First-principles data

Compound & System & Functional & Remark & Surface binding energy of the solute relative to a substitutional site in bulk Ru, negative for binding, at the most stable site on either fracture surface [eV] \\
\hline
Co in hcp Ru at the symmetric tilt grain boundary with boundary plane (10$\bar{1}$2) and rotation axis [1$\bar{2}$10] & areal solute density 1/0.69 nm⁻² & r2SCAN & not checked against measurements & -0.67 \\